Q: What does transition-state theory on rev-vdW-DF2//r2SCAN+rVV10 give for the reaction GeH4(g) + Cl* → H* + GeH3Cl(g) (exchange with a surface group; the two bonds swap partners) at a surface Si atom that is rebonded to a step on stepped Si(001)-2x1:Cl surface, SB steps, rebonded edge structure (4.73 nm² cell) (remark: not checked against measurements)?
A: The log10(rate/s⁻¹) per free site from the gas at 1 Torr, 400 °C is -7.2, the log10(rate/s⁻¹) per free site from the gas at 1 Torr, 600 °C is -4.9, the log10(rate/s⁻¹) per free site from the gas at 1 Torr, 800 °C is -3.3, the log10(rate/s⁻¹) per free site from the gas at 1 Torr, 1000 °C is -2.3 and the log10 of the rate constant in s⁻¹ from the adsorbed state at 400 °C is 0.9.